| Crystal | System | Theory | E_vac − E_VBM [eV] |
|---|---|---|---|
| CdI2-type tin diselenide | two-dimensional structure, 2-layer | PBE+D3(BJ) | 5.93 |